MgCd2S3 in P3m1 (+3.6% biaxial strain in the (0001) plane, other dimensions held) was studied in WC, where its electron effective mass equals 0.15 mₑ.